First-principles data

| Formula | Space group | System | Functional | Remark | Result | measured |
|---|---|---|---|---|---|---|
| Al2GaAs3 (11-20) surface | P3m1, no. 156 | 8.0 Å film | LDA | doubtful: it includes the strain energy of another functional's geometry | surface energy γ 0.89 J m⁻² | - |
| Al3Rh | P4/mmm, no. 123 | Zn_Rh center, 1 in 8 | r2SCAN | doubtful: it includes the strain energy of another functional's geometry | ΔE_sub 1.94 eV | - |
| InScN2 (1 1 0) surface | P4/mmm, no. 123 | 11.4 Å film | PET-MAD-S 1.6 (machine-learned potential) | - | surface energy γ 1.13 J m⁻² | - |
| Ir | - | slab model of the (001) surface, about 10 Å thick, with Ru for the outermost Ir | vdW-DF | - | E_vac − E_F 4.78 eV | - |
| BiSbSe3 | R3m, no. 160 | - | rev-vdW-DF2 | - | formation energy from the elements -0.33 eV per atom | - |
| hcp Ag (0001) surface | P63/mmc, no. 194 | 14.5 Å film | PBE | - | surface energy γ 0.74 J m⁻² | Ag (Fm-3m): mean surface energy = 1.14 J/m² (crystal-vapour) |
| CuLiHBr (11-20) surface | R3m, no. 160 | 3.8 Å film | PBEsol | - | electron affinity 2.47 eV | - |
| alpha-SnO | P4/nmm | - | r²SCAN+rVV10 | - | D(E) averaged from about 0.2 eV below to about 0.2 eV above E_F 0.026 states/eV per atom | - |
| RuAl2B6 | R-3m | neutral B vacancy, 36-atom cell, from the pure elements | r2SCAN | - | ΔE_f -0.48 eV | - |
| MgO | Fm-3m | (110) surface, 6.0 Å film | revTPSS | - | surface energy γ 2.32 J m⁻² | MgO (Fm-3m): mean surface energy = 1.2 J/m² (298 K) |
| GaAlNP | P3m1 | - | PET-OMat-S (machine-learned potential) | - | V/N 15.6 Å3/atom | - |
| Ga2InAl5Se8 | - | two-dimensional crystal | PET-MAD-S 1.6 (machine-learned potential) | - | enthalpy of mixing from the two-dimensional end members In3GaSe4 and Al3GaSe4 of the same structure type -4.613 meV atom⁻¹ | - |
| Sn4Ni3Co3Te3S | Cm, no. 8 | - | r2SCAN | doubtful: it relaxed to a cell whose proportions differ from the given one's by over 8% | D(E) averaged from about 0.4 eV below to about 0.4 eV above E_F 0.623 states/eV per atom | - |
| Co2Fe (0001) surface | P-3m1, no. 164 | 12.3 Å film | PBE | - | E_vac − E_F 5.01 eV | - |
| SnFeCu2S4 | Fmm2, no. 42 | Bi_Sn center, 1 in 4 | PBEsol | - | lattice parameter a 7.689 Å; length of lattice vector b 7.661 Å; c lattice constant 10.54 Å; mean dopant-site bond length (CN = 4) 2.653 Å; relative change in volume per atom 1.372 % | - |
| Pt3SrBa2Sb3 | R32, no. 155 | Sn_Sb center, 1 in 12 | PET-OMat-S (machine-learned potential) | - | ΔE_sub 0.47 eV | - |
| MgLi2In | I4/mmm | - | revTPSS | - | D(E) averaged from about 0.4 eV below to about 0.4 eV above E_F 0.309 states/eV per atom | - |
| PtTe | R-3m, no. 166 | Vac_Te^× center, 28-atom cell | PBE | - | mean radial shift ⟨Δr⟩ of the defect's first neighbours (negative if inward) 0.020 Å; largest displacement magnitude among host-lattice atoms 0.272 Å | - |
| SnSi2 (11-20) surface | P3m1, no. 156 | 6.2 Å film, hydrogen-capped | PBE | - | ionization potential (IP) 4.73 eV | - |
| C2Si | P3m1, no. 156 | Vac_C^× center (site 1 of 4), under -1.2% of biaxial strain in the (0001) plane ({111} on the underlying cubic axes), 24-atom cell, Si-rich | PBEsol | - | ΔE_f 1.79 eV | - |
| rock-salt ZnO | Fm-3m, no. 225 | H_O center, 25% H | PBE | doubtful | net spin magnetisation per cell 0.157 Bohr magnetons; max. atomic spin moment m_s 0.015 Bohr magnetons | - |
| Ni2GeSi (0 0 1) surface | P21/m, no. 11 | 11.5 Å film | PBE | - | average nearest-neighbor distance ⟨d_NN⟩ 2.313 Å; distance between the top and bottom atomic planes of the slab 10.46 Å; separation of the closest pair of atoms 2.270 Å | - |
| GaAlIn2O6 | R3, no. 146 | - | HSE06 | - | theoretical E_g 3.58 eV | - |
| PtNi (1 0 0) surface | C2/m, no. 12 | 4.4 Å film | PBEsol | - | E_vac − E_F 5.30 eV | - |